Computed values

Within mBEEF, Pt5Mn (space group Cmmm) is found to have a D(E) averaged from about 0.2 eV below to about 0.2 eV above EF of 0.830 states/eV per atom, a degree of spin polarisation around EF of 14.40 % and a largest on-site spin moment of 4.094 Bohr magnetons.
Within DFT (PBEsol), ordered Ba0.5Sr0.5PtPb3 (space group Amm2) (at the lattice parameters of BaSrPt2Sn6) is found to have a D(E) averaged from about 0.2 eV below to about 0.2 eV above EF of 0.368 states/eV per atom.
Y2SiGe (space group Amm2) was studied in r2SCAN meta-GGA, where its D(E) averaged from about 0.2 eV below to about 0.2 eV above EF equals 0.448 states/eV per atom, its ⟨vF⟩ equals 4.934 10⁵ m/s, its shear modulus (VRH average) equals 64.39 GPa, its VRH Young's modulus equals 155.8 GPa, its ν (Hill average) equals 0.209 and its longitudinal sound velocity vl (polycrystalline) equals 5.797 km s⁻¹.
Ga4Sb3N (space group Pm-3m) was studied in DFT (PBEsol) (remark: doubtful), where its D(E) averaged from about 0.2 eV below to about 0.2 eV above EF equals 0.520 states/eV per atom.
Within LAK, TiSe (space group Pnma) (-3.6% biaxial strain in the (001) plane) is found to have a D(E) averaged from about 0.2 eV below to about 0.2 eV above EF of 0.461 states/eV per atom.
Within r2SCAN meta-GGA, MnBSn (space group P21/m) is found to have a D(E) averaged from about 0.2 eV below to about 0.2 eV above EF of 0.386 states/eV per atom.
Within r2SCAN meta-GGA, InB3NP3 (space group Pm) is found to have a D(E) averaged from about 0.2 eV below to about 0.2 eV above EF of 0.180 states/eV per atom.
CuPd2Zr (space group I4/mmm) (-1.5% equibiaxial strain in (110)) was studied in r2SCAN meta-GGA, where its D(E) averaged from about 0.2 eV below to about 0.2 eV above EF equals 0.383 states/eV per atom, its ⟨vF⟩ equals 5.313 10⁵ m/s, its energy difference ΔE with respect to the unstrained lattice equals 7.463 meV atom⁻¹ and its mean in-plane stress (negative in compression) equals -5.097 GPa.
Within DFT (PBEsol), Rh3Pd5 (space group I-4m2) is found to have a D(E) averaged from about 0.2 eV below to about 0.2 eV above EF of 1.930 states/eV per atom.
Within HSE06 hybrid DFT, Ga2ZnIr2Co2Ni (space group P4mm) is found to have a D(E) averaged from about 0.2 eV below to about 0.2 eV above EF of 0.198 states/eV per atom, a degree of spin polarisation around EF of 14.07 % and a largest on-site spin moment of 1.752 Bohr magnetons.
Within vdW-DF, Sn2PdLa (space group Cmcm) is found to have a D(E) averaged from about 0.2 eV below to about 0.2 eV above EF of 0.466 states/eV per atom.
LuC2 (space group C2/c) was studied in PBEsol+U, where its D(E) averaged from about 0.2 eV below to about 0.2 eV above EF equals 0.244 states/eV per atom.
In experiments on W (Im-3m), the shear modulus is 160 GPa (298 K, annealed). In experiments on W (bcc, Im-3m), the Young's modulus is 400 GPa. beta-W was studied in vdW-DF3-opt1, where its D(E) averaged from about 0.2 eV below to about 0.2 eV above EF equals 0.378 states/eV per atom, its shear modulus (VRH average) equals 137.5 GPa, its VRH Young's modulus equals 360.1 GPa, its elastic stiffness coefficient c11 equals 615.1 GPa, its elastic stiffness coefficient c12 equals 165.0 GPa and its elastic stiffness coefficient c44 equals 97.73 GPa.
Within DFT-LDA, ordered Ta0.5Nb0.5Te2 (space group R3m) is found to have a D(E) averaged from about 0.2 eV below to about 0.2 eV above EF of 0.665 states/eV per atom.
Within DFT (PBEsol), Al4Fe (space group I4/m) is found to have a D(E) averaged from about 0.2 eV below to about 0.2 eV above EF of 0.527 states/eV per atom.
IrCo2 (space group I4/mcm) was studied in DFT (PBEsol), where its D(E) averaged from about 0.2 eV below to about 0.2 eV above EF equals 1.431 states/eV per atom, its degree of spin polarisation around EF equals -36.13 % and its largest on-site spin moment equals 1.617 Bohr magnetons.